- As2S3, sheet: DFT (PBEsol) E_vac − E_CBM 3.82 eV